Calculations on orthorhombic Au2InSn [No. 59] with PBEsol yield a theoretical energy band gap of 0.00 eV.
Calculations on the (100) facet of monoclinic TlCuBiCl6 [No. 5] (3.5 Å thick film) with HSE06 yield a γ_surf of 0.14 J/m^2.